Task: estimate the the study of adsorption in BEEF-vdW (on RPBE's structures) result for the (001) surface of Pr4Al3Si (Pmm2).
Answer: BEEF-vdW ensemble uncertainty in the H adsorption energy 0.13 eV, BEEF-vdW ensemble uncertainty in the S adsorption energy 0.20 eV and σ_BEEF-vdW(ΔE_ads(H) − ΔE_ads(S)) 0.13 eV

Task: estimate the r2SCAN meta-GGA result for a (170) slab of Ir2Sc3Ge3 (Cmcm, orthorhombic).
Answer: surface energy per unit area 1.37 J/m^2